We ran r2SCAN on FeAlB (space group Cmcm, No. 63) and found that its highest magnetic moment on any atom is 1.54 μB, its magnetization is 0.57 T, its Fermi-level spin polarization magnitude is 20 % and its lowest energy among non-FM spin configurations, referenced to FM is 33 meV per magnetic atom.
We ran r2SCAN on Co3Rh2Pd4 (space group I4/mmm, No. 139) and found that its highest magnetic moment on any atom is 2.30 μB, its magnetization is 0.91 T, its Fermi-level spin polarization magnitude is 55 % and its lowest energy among non-FM spin configurations, referenced to FM is 10 meV per magnetic atom.